MS1 run on TiSiO4 (space group I41/amd) finished: calculated band gap = 3.15 eV
SCAN+rVV10 run on In3GaPSb3 (space group Amm2, No. 38) finished: calculated band gap = 0.00 eV
HSE12s run on KGaC2O6 (space group R-3) finished: calculated band gap = 6.38 eV
SOGGA11-X run on CdHgTe2 (space group P-4m2, No. 115) finished: calculated band gap = 2.21 eV
PBEsol run on CaNi3 (space group R-3m, No. 166) finished: calculated band gap = 0.00 eV
ωB97X run on BaCa2Sb2 (space group P-3m1, No. 164) finished: calculated band gap = 5.67 eV
PBE0-1/3+SOC run on Li3Lu2ScPt3Sn3 (space group Imm2, No. 44) finished: calculated band gap = 1.93 eV
PBEsol run on MgZrCd (space group P4/nmm, No. 129) finished: calculated band gap = 0.00 eV
rVV10 run on BiSbTe2Cl2 (space group Pm, No. 6) finished: calculated band gap = 0.86 eV
HISS run on GaAs (gallium arsenide) (space group I4mm, No. 107) finished: calculated band gap = 0.00 eV; vs measured: GaAs (phase not stated): band gap = 1.42 eV (298 K, direct, high purity)
PBEsol+DMFT run on CaCo2O6 (space group P-31m), on the lattice of CaIr2O6 finished: calculated band gap = 0.00 eV
HSE06 run on VMoP2 (space group Pmm2), 1 + 1 superlattice finished: calculated band gap = 0.00 eV
HSE06 run on PbZn3Se2Te2 (space group Amm2, No. 38), in the PbCd3Se2Te2 lattice finished: calculated band gap = 1.50 eV
PBEsol+DMFT run on ZrPd2Ga (space group P63/mmc) finished: calculated band gap = 0.00 eV
EV93 run on YAgSe2 (space group C2, No. 5) finished: calculated band gap = 1.27 eV
HISS run on Ti2Rh4SiGe (space group Cmmm) finished: calculated band gap = 0.00 eV